Q: What does DFT (PBEsol) give for a Ge_{Al} center in Ni-Cu-Al compound NiCu₂Al (I4/mmm, tetragonal) (20% Ge)?
A: The DOS within ~0.4 eV of EF is 0.424 states/eV per atom.

Q: What does r2SCAN meta-GGA give for F₂OSb₂Sr₂Ti₂ (I4/mmm, tetragonal)?
A: The DOS within ~0.4 eV of EF is 0.334 states/eV per atom.

Task: estimate the HSE06 hybrid DFT result for a Mn_{W} center (next to 2 Mo, 4 Pt and 6 W) in W-Mo-Pt compound W₃Mo₃Pt₂ (P4mm, tetragonal) (1 in 12).
Answer: DOS within ~0.4 eV of EF 0.611 states/eV per atom, spin polarization near the Fermi level -2.31 %, net spin magnetization integrated over the cell 3.201 Bohr magnetons and largest atomic spin magnetic moment 4.101 Bohr magnetons

Q: What does DFT (PBEsol) give for a neutral Hf vacancy (site 3 of 3) in Hf3VC2As2 (P3m1) (32-atom cell)?
A: The DOS within ~0.4 eV of EF is 0.462 states/eV per atom.

Task: estimate the MS1 result for barium calcium cobalt nitride (BaCaCoN₂) (C2/m, monoclinic).
Answer: DOS within ~0.4 eV of EF 0.350 states/eV per atom, spin polarization near the Fermi level -37.13 % and largest atomic spin magnetic moment 1.381 Bohr magnetons

Q: What does r²SCAN+rVV10 give for the Ti-Nb-Co-Cu compound TiNb₃Co₇Cu (R3m, rhombohedral)?
A: The DOS within ~0.4 eV of EF is 1.278 states/eV per atom.

Task: estimate the BEEF-vdW result for Fe5Ni3 (R3m).
Answer: DOS within ~0.4 eV of EF 1.081 states/eV per atom, spin polarization near the Fermi level -57.30 % and largest atomic spin magnetic moment 2.597 Bohr magnetons

Q: What does r²SCAN+D3(BJ)-ATM give for a S_{Se}× center (site 2 of 2) in IrLa₄SSe₂ (P2/m, monoclinic) (32-atom cell)?
A: The DOS within ~0.4 eV of EF is 0.649 states/eV per atom.

Q: What does DFT (PBEsol) give for ZrAuGa2 (P4/mmm)?
A: The DOS within ~0.4 eV of EF is 0.380 states/eV per atom.

Task: estimate the HSE06 hybrid DFT result for a Bi_{Cr} center in L12 CrPt₃ (1 in 8).
Answer: DOS within ~0.4 eV of EF 0.728 states/eV per atom, spin polarization near the Fermi level 30.61 % and largest atomic spin magnetic moment 3.592 Bohr magnetons

Q: What does r2SCAN meta-GGA give for the Pr-Pd-Ga compound PrPdGa (Pnma, orthorhombic)?
A: The DOS within ~0.4 eV of EF is 0.853 states/eV per atom, the spin polarization near the Fermi level is 47.59 % and the largest atomic spin magnetic moment is 1.977 Bohr magnetons.

Task: estimate the MGGAC result for a Va_{N}× center (site 2 of 4) in CN₄Ti₃V₂ (I4mm, tetragonal) (50-atom cell).
Answer: DOS within ~0.4 eV of EF 0.449 states/eV per atom